Within HSE06 hybrid DFT, N incorporated on the O sublattice (N_O) in monoclinic hafnia (O site with 3 Hf ligands, mean bond length 2.08 Å, net spin moment 1 μB when the charge is +2 and 0 μB when it is +1, metastable geometry at charge +2) (remark: one charge is never the lowest (negative U)) is found to have a (2+/+) double donor level above the valence band of 1.58 eV and a (2+/+) double donor level below the conduction band of 4.14 eV.